{"compound": "orthorhombic ordered ScRuGe0.5Si0.5", "space_group": "Pmn2_1, no. 31", "method": "PBE", "density of states N(E) averaged over approximately EF ± 0.4 eV [states/eV per atom]": 0.705}
{"compound": "monoclinic ordered WSe0.25Te1.75", "space_group": "Pm, no. 6", "system": "+3% biaxial strain in the (001) plane, other dimensions held", "method": "LDA", "density of states N(E) averaged over approximately EF ± 0.4 eV [states/eV per atom]": 0.314, "strain energy [meV atom⁻¹]": 28.18, "average of the two in-plane principal stresses (tension taken as positive) [GPa]": 5.873}
{"compound": "orthorhombic NbMo3S8", "space_group": "Imm2, no. 44", "method": "PBE+D3(BJ)", "remark": "doubtful", "density of states N(E) averaged over approximately EF ± 0.4 eV [states/eV per atom]": 0.241}
{"compound": "monoclinic CoPdNi2Si8", "space_group": "Cm, no. 8", "method": "LDA", "density of states N(E) averaged over approximately EF ± 0.4 eV [states/eV per atom]": 0.222}
{"compound": "orthorhombic SnW2O8", "space_group": "Cmmm, no. 65", "method": "PW91", "density of states N(E) averaged over approximately EF ± 0.4 eV [states/eV per atom]": 0.157}
{"compound": "TiVO4", "space_group": "Pc", "system": "+3% biaxial strain in the (010) plane, other dimensions held", "method": "PBEsol", "density of states N(E) averaged over approximately EF ± 0.4 eV [states/eV per atom]": 0.336, "maximum local spin moment [μ_B]": 0.962, "average of the two in-plane principal stresses (tension taken as positive) [GPa]": 11.69}
{"compound": "rhombohedral LuAu3Al7", "space_group": "R-3c, no. 167", "system": "-0.5% uniaxial strain along [11-20]", "method": "PBE", "density of states N(E) averaged over approximately EF ± 0.4 eV [states/eV per atom]": 0.197, "strain energy [meV atom⁻¹]": 0.172, "uniaxial normal stress (compression negative) [GPa]": -0.643}
{"compound": "trigonal CrWHfN3", "space_group": "P3m1, no. 156", "method": "PW91", "remark": "not the ground state", "density of states N(E) averaged over approximately EF ± 0.4 eV [states/eV per atom]": 0.415, "maximum local spin moment [μ_B]": 2.070}